| formula | case | method | remark | thermodynamic threshold energy at 0 K [eV] |
|---|---|---|---|---|
| gas-phase dissociative ionization e⁻ + GeH3(NEt2) → GeH3⁺ + NEt2 + 2 e⁻ | - | B2GP-PLYP-D3(BJ)//ωB97X-D3(BJ) | not checked against measurements | 10.92 |
| gas-phase negative ion formation via e⁻ + GaH3 → GaH2 + H⁻ | - | ωB97M-V//ωB97X-D3(BJ) | not checked against measurements | 2.64 |
| gas-phase dissociative electron attachment e⁻ + ZrCl2(NEt2) → ZrCl(NEt2) + Cl⁻ | - | PBE0-D3(BJ)//ωB97X-D3(BJ) | not checked against measurements; a ground state's spin is unsure | 1.83 |
| gas-phase negative ion formation via e⁻ + TiCl3I → TiCl2I + Cl⁻ | - | B2GP-PLYP-D3(BJ)//ωB97X-D3(BJ) | not checked against measurements | 0.59 |
| the gas-phase dissociative ionization e⁻ + B(OMe) → B + OCH3⁺ (rearranged) + 2 e⁻ | - | B2GP-PLYP-D3(BJ)//ωB97X-D3(BJ) | not checked against measurements | 13.39 |
| reaction Mg(OAc)2(g) + e⁻ → Mg(OAc)⁻(g) + OAc(g) | - | PBE0-D3(BJ)//ωB97X-D3(BJ) | not checked against measurements | 4.39 |
| reaction BH2(NH3)(g) + e⁻ → BH(NH3)⁺(g) + H(g) + 2e⁻ | - | B2GP-PLYP-D3(BJ)//ωB97X-D3(BJ) | not checked against measurements | 10.20 |
| gas-phase dissociative ionization e⁻ + AlCl(OiPr) → AlCl⁺ + OiPr + 2 e⁻ | - | PBE0-D3(BJ)//ωB97X-D3(BJ) | not checked against measurements | 11.97 |
| reaction Hf(NH2)4(g) + e⁻ → Hf(NH2)3⁻(g) + NH2(g) | - | CCSD(T)//ωB97X-D3(BJ) | not checked against measurements | 4.12 |
| gas-phase dissociative electron attachment e⁻ + Si(NMe2) → Si⁻ + NMe2 | - | r2SCAN-D4//ωB97X-D3(BJ) | not checked against measurements | 2.27 |
| gas-phase negative ion formation via e⁻ + MoO2Cl → MoOCl + O⁻ | - | ωB97M-V//ωB97X-D3(BJ) | not checked against measurements; unsure, as CCSD(T) disagrees | 4.58 |
| reaction C2H5Br(g) + e⁻ → CH3CHBr⁺(g) + H(g) + 2e⁻ | parent molecule: bromoethane | r2SCAN-D4//ωB97X-D3(BJ) | - | 11.76 |
| electron-induced fragmentation of gas-phase AsBr into Br⁺, a neutral arsenic atom and 2 outgoing electrons | - | CCSD(T)//ωB97X-D3(BJ) | not checked against measurements | 14.13 |
| gas-phase dissociative electron attachment e⁻ + SiCl4(NHMe2) → SiCl3(NHMe2) + Cl⁻ | - | B2GP-PLYP-D3(BJ)//ωB97X-D3(BJ) | not checked against measurements | 0.64 |
| e + BCl3(NH3) → NH3 + BCl3+ + 2e (dissociative ionization, gas phase) | - | CCSD(T)//ωB97X-D3(BJ) | not checked against measurements | 12.54 |
| gas-phase dissociative electron attachment e⁻ + CF3CHFCHF2 → CHF2CHF⁻ (as loosely held pieces) + CF3 | parent molecule: 1,1,1,2,3,3-hexafluoropropane | r2SCAN-D4//ωB97X-D3(BJ) | not checked against measurements | 2.01 |
| gas-phase ion-pair formation e⁻ + GaMe2Et → GaMe2⁺ + C2H5⁻ + e⁻ | - | CCSD(T)//ωB97X-D3(BJ) | not checked against measurements | 9.26 |
| the gas-phase dissociative electron attachment e⁻ + BCl2(OtBu) → BCl(OtBu)⁻ (as loosely held pieces) + Cl | - | r2SCAN-D4//ωB97X-D3(BJ) | not checked against measurements | 3.99 |
| reaction PbH4(g) + e⁻ → PbH3⁺(g) + H(g) + 2e⁻ | - | B2GP-PLYP-D3(BJ)//ωB97X-D3(BJ) | not checked against measurements | 10.17 |
| gas-phase dissociative ionization e⁻ + Zr(NMe2)(OH)3 → Zr(OH)3 + NMe2⁺ + 2 e⁻ | - | ωB97M-V//ωB97X-D3(BJ) | not checked against measurements; a ground state's spin is unsure; the ion is taken intact, though it has a lower isomer | 12.47 |
| Cl⁻ formation from gaseous AsO2Cl by electron-induced ion-pair dissociation, leaving AsO2⁺ | - | B2GP-PLYP-D3(BJ)//ωB97X-D3(BJ) | not checked against measurements | 9.79 |
| gas-phase dissociative electron attachment e⁻ + SiEtCl2 → SiEtCl + Cl⁻ | - | CCSD(T)//ωB97X-D3(BJ) | not checked against measurements | -0.20 |
| gas-phase dissociative ionization e⁻ + TaF5(py) → TaF4(py) + F⁺ + 2 e⁻ | py: pyridine | B2GP-PLYP-D3(BJ)//ωB97X-D3(BJ) | not checked against measurements | 23.73 |
| F⁻ formation from gaseous AsHF2 by electron-induced ion-pair dissociation, leaving AsHF⁺ | - | r2SCAN-D4//ωB97X-D3(BJ) | not checked against measurements | 10.72 |